Computed values

Hf3Rh4As4 (Pm) | r2SCAN | volume: 17 A^3/atom